First-principles data

Within r2SCAN ΔSCF on HSE06 geometries, an O atom (bonded to 4 Hf at 2.11 to 2.32 Å; 2.5 Å from the defect's centre; 2.5 Å into the monoclinic HfO2 from the interface) at an O vacancy (charge 0; 3.5 Å into the monoclinic HfO2 from the interface) in a stack of interface model of monoclinic HfO2(001) on a-SiO2 (remark: atoms' shifts narrowly missed their lab check; one small model of the interface) is found to have a core-level O 1s binding-energy shift (relative to the same atom without the defect) of 0.13 eV.